DFT results

Formula; Symmetry; Theory; Result
Rb2CuP; Cmcm; r2SCAN+rVV10 shifted to the HSE06 gap; "refractive index na at 589 nm 2.44; RI at 589 nm (along b) 2.84; refractive index at 589 nm for light polarized along c 3.01"
P4O6 (phosphorus trioxide); P2_1/m; r2SCAN+rVV10; calculated electronic band gap 3.88 eV